Calculated properties

Crystal, Case, Method, Remark, "Lowest removal energy found among the sites, with any ligands supplied by the surface [eV]"
hydroxylated β-Ga₂O₃(010) (starting terminal/bridging OH = 5.8/5.8 nm⁻²) with Cl substituting for OH at a coverage of 11.6 Cl nm⁻², "removal of one surface atom as GaCl3(g), 1.37 nm² surface cell", RPBE//r²SCAN+rVV10, "not checked against measurements; a rebuilt layer, which a real surface needn't reach; an upper bound", 0.13
"dimerized Si₀.₅Ge₀.₅(100) (2×1) with one Cl at each end of every dimer, after O adsorption at an areal density of 6.5 atoms per nm²", "removal of one surface atom as SiCl(g), 1.23 nm² surface cell", RPBE//r²SCAN+rVV10, "not checked against measurements; a rebuilt layer, which a real surface needn't reach; an upper bound; one random arrangement of the alloy", 4.13
Pt(111) + 3.7 Cl/nm² (adsorbed on the bare surface), "removal of one surface atom as Pt(g), 0.80 nm² surface cell", rev-vdW-DF2//r²SCAN+rVV10, not checked against measurements; an upper bound, 6.38
initially clean (100) surface of TiN after 1.4 N per nm² have each been replaced by 3 F, "removal of one surface atom as NF3(g), 0.71 nm² surface cell", r²SCAN+rVV10, not checked against measurements; an upper bound, 16.38
"initially bare Si(100), with buckled dimers (p(2×2)), after adsorbing 3.4 F per nm²", "removal of one surface atom as SiF2(g), 1.18 nm² cell", HSE06//r²SCAN+rVV10, not checked against measurements; an upper bound, 4.66
"initially bare Ru(0001), after adsorbing 15.9 Cl per nm²", "removal of one surface atom as RuCl3(g), 0.76 nm² cell", RPBE//r²SCAN+rVV10, "not checked against measurements; a rebuilt layer, which a real surface needn't reach; an upper bound", 0.05
Cu(111) + 9.1 F/nm² (adsorbed on the bare surface), "removal of one surface atom as CuF2(g), 0.66 nm² surface cell", rev-vdW-DF2//r²SCAN+rVV10, not checked against measurements; an upper bound, 3.13
"rearranged form of bare C54-TiSi2(001), after adsorbing 23.0 H per nm²", "removal of one surface atom as Ti(g), 1.57 nm² cell", r²SCAN+rVV10, "not checked against measurements; a rebuilt layer, which a real surface needn't reach; an upper bound", 6.86
"m-HfO₂(1̄11), clean before modification, with 6.9 O nm⁻² converted to 2 Br each", "removal of one surface atom as HfBr4(g), 1.31 nm² surface cell", rev-vdW-DF2//r²SCAN+rVV10, "not checked against measurements; a rebuilt layer, which a real surface needn't reach; an upper bound", 0.23
fluorinated wurtzite ZnO(0001) surface with an initial bridging F coverage of 5.6 nm⁻² and 3.7 O atoms per nm² each replaced by 2 F atoms, "removal of one surface atom as ZnF2(g), 1.08 nm² surface cell", rev-vdW-DF2//r²SCAN+rVV10, not checked against measurements; an upper bound; the polar slab has an unscreened field, 3.09
"initially bare Ni(111), after adsorbing 14.4 H per nm²", "removal of one surface atom as Ni(g), 0.62 nm² cell", r²SCAN+rVV10, not checked against measurements; an upper bound, 5.98
"rearranged fluorinated m-ZrO₂(1̄11) with surface F, after HF adsorption to a coverage of 0.8 nm⁻²", "removal of one surface atom as ZrF4(g), 1.33 nm² surface cell", rev-vdW-DF2//r²SCAN+rVV10, "not checked against measurements; a rebuilt layer, which a real surface needn't reach; an upper bound", 1.94
initially clean NiAl(110) after adsorption of 17.3 Br atoms per nm², "removal of one surface atom as Ni(g), 0.92 nm² surface cell", RPBE//r²SCAN+rVV10, "not checked against measurements; a rebuilt layer, which a real surface needn't reach; an upper bound", 1.76
"(010)-oriented NiSi (Pnma axes, b shortest) with 3.5 hydrogen atoms per square nanometer adsorbed on its previously bare surface", "removal of one surface atom as SiH4(g), 1.13 nm² surface cell", rev-vdW-DF2//r²SCAN+rVV10, not checked against measurements; an upper bound; the starting surface has a lower form, 3.43
pristine Ag(100) surface, "removal of one surface atom as Ag(g), 1.33 nm² surface cell", rev-vdW-DF2//r²SCAN+rVV10, not checked against measurements; an upper bound, 3.23
"4H-SiC(0001), with one OH on each top Si atom", "removal of one surface atom as Si(g), 0.98 nm² surface cell", r²SCAN+rVV10, not checked against measurements; an upper bound; on the hexagonally stacked one of this polytype's two terraces, 11.77